Computed values

Calculations on Ta2Ca3Na2O9 (space group R32) with r2SCAN meta-GGA yield a ΔE(VB1–VB2) of 0.03 eV.

Calculations on Zr5P2S4 (space group R-3m) with r²SCAN+rVV10 yield a stiffness matrix element C11 of 161 GPa, a stiffness matrix element C12 of 60.5 GPa, a stiffness matrix element C13 of 38.9 GPa, a stiffness matrix element C33 of 100 GPa, a stiffness matrix element C44 of 28.9 GPa and a stiffness matrix element C14 of 7.6 GPa.

With r2SCAN meta-GGA, we obtain for Ga4IrRhSr2 (space group Amm2) a Rh 4d electron count per atom (filled states) of 8.5, an occupied Rh 4d band center relative to the Fermi level of -2.43 eV, an Ir 5d electron count per atom (filled states) of 8.2, an occupied Ir 5d band center relative to the Fermi level of -2.61 eV, a Ga 4s electron count per atom (filled states) of 1.2 and an occupied Ga 4s band center relative to the Fermi level of -6.49 eV.

Calculations on Pt4Rh2Ta (space group C2/m) with r2SCAN meta-GGA yield a ΔHf of -0.44 eV atom⁻¹.

Calculations on Np3CdK4O12 (space group Im-3m) with r²SCAN+U yield a magnitude of the Np spin magnetic moment with spin-orbit coupling of 0.92 μB.

Calculations on PtFe2Cl8 (space group C2/m) with r²SCAN+U+rVV10 yield an average Bader volume per Fe atom of 10.9 Å³, an average Bader volume per Pt atom of 21.8 Å³ and an average Bader volume per Cl atom of 30.0 Å³.

Calculations on CaSnP2O8 (space group C2/c) with r2SCAN meta-GGA yield a stiffness matrix element C46 of 16.9 GPa.

With r2SCAN meta-GGA, we obtain for Pt9FeSc2 (space group P4/mmm) a saturation magnetic polarisation Js of 0.32 T and a spin polarization at EF of 4 %.

With r²SCAN+rVV10, we obtain for C20H14ClN (space group P-1) a Cl 3p electron count per atom (filled states) of 5.1 and an occupied Cl 3p band centre relative to the VBM of -3.34 eV.

Calculations on TlNaB2Br8 (space group R-3) with r²SCAN shifted to the HSE06 gap + SOC yield a long-wavelength limit of the optical refractive index n∞ of 1.92, an ε_inf of 3.67, an optical constant n at 589 nm of 1.96, a birefringence in the long-wavelength limit of 0.014, a birefringence value (Δn) at λ = 589 nm of 0.017 and a Vd of 29.

With r²SCAN+U+rVV10, we obtain for CrCl3·6H2O (space group C2/c) a nearest-neighbour bond length d(O–H) of 0.97 angstrom, a nearest-neighbour bond length d(Cr–O) of 2.00 angstrom, a nearest-neighbour bond length d(H–Cl) of 2.12 angstrom and a nearest-neighbour bond length d(Cr–Cl) of 2.30 angstrom.

Calculations on Nb2SeSBr2 (space group Imm2) with r²SCAN + SOC yield a spin-orbit-induced spin splitting in the valence band of 0.00 meV, a conduction-band spin splitting of 6 meV and a coefficient α of the linear-in-k spin splitting in the conduction band of 0.09 eV Å.

With r2SCAN meta-GGA, we obtain for VTi4N (space group Cmc21) a ΔHf of -0.65 eV atom⁻¹.

Calculations on VPd5Pt4 (space group C2/m) with r2SCAN meta-GGA yield a N_3d(EF) of V in states/(eV·V atom) of 0.61, a N_4d(EF) of Pd in states/(eV·Pd atom) of 0.87 and a N_5d(EF) of Pt in states/(eV·Pt atom) of 0.91.

With r2SCAN meta-GGA, we obtain for TaAmRa2O6 (space group I4/m) an electron band mass of 3.70 m_e.

Calculations on CuCa2O2F2 (space group I4/mmm) with r²SCAN+U yield a Cu quadrupolar coupling magnitude of 15.5 MHz, a highest zero-field quadrupole resonance frequency of the Cu nuclei of 7.73 MHz, a principal component of the electric field gradient at the oxygen site of 11.0 ×10²¹ V/m², an asymmetry parameter of the electric field gradient at O of 0.34, an O quadrupolar coupling magnitude of 6.80 MHz and a highest zero-field quadrupole resonance frequency of the O nuclei of 2.00 MHz.

With r2SCAN meta-GGA, we obtain for Cr8ZnCu3Se16 (space group R3m) a volume of 20.2 Å^3/atom.

Calculations on YUPo4 (space group Imm2) with r²SCAN+rVV10 yield a magnitude of the U spin magnetic moment with spin-orbit coupling of 2.37 μB.

Calculations on GdI3O9 (space group P21/c) with r2SCAN meta-GGA yield a nearest-neighbour bond length d(I–O) of 1.79 angstrom and a nearest-neighbour bond length d(Gd–O) of 2.28 angstrom.

With r2SCAN meta-GGA, we obtain for CuBiSrS3 (space group Pnma) a Bi 6s electron count per atom (filled states) of 1.9, an occupied Bi 6s band centre relative to the VBM of -10.69 eV, a Bi 6p electron count per atom (filled states) of 2.1, a Cu 3d electron count per atom (filled states) of 9.8, an occupied Cu 3d band centre relative to the VBM of -1.73 eV and a S 3p electron count per atom (filled states) of 5.0.

Calculations on GaRu5W2B2 (space group P4/mbm) with r2SCAN meta-GGA yield a principal component of the electric field gradient at the boron site of 0.29 ×10²¹ V/m², an asymmetry parameter of the electric field gradient at B of 0.86, a B quadrupolar coupling magnitude of 0.287 MHz and a highest zero-field quadrupole resonance frequency of the B nuclei of 0.160 MHz.

With r2SCAN meta-GGA, we obtain for GaCu4Y2Si3 (space group P-4m2) a plasma frequency of 4.97 eV, an rms Fermi velocity ⟨v_F²⟩^(1/2) of 7.08 ×10⁵ m/s, a ρλ of 14.8 ×10⁻¹⁶ Ω m², a min. plasma freq. of 4.44 eV, a largest principal value of ωp of 5.22 eV and a resistivity × MFP along the best axis of 13.5 ×10⁻¹⁶ Ω m².

Calculations on AuYOSe (space group P4/nmm) with r2SCAN meta-GGA yield an average Bader volume per Y atom of 13.7 Å³, an average Bader volume per Au atom of 20.1 Å³, an average Bader volume per O atom of 12.8 Å³ and an average Bader volume per Se atom of 26.8 Å³.

With r2SCAN meta-GGA, we obtain for Ag2MgBa (space group R-3m) a shear modulus G of 15.9 GPa, an elastic modulus of 41.3 GPa, a Poisson ratio (ν) of 0.30, a theoretical density of 5.47 g/cm3, a B of 33.9 GPa and an elastic anisotropy index Aᵁ of 0.37.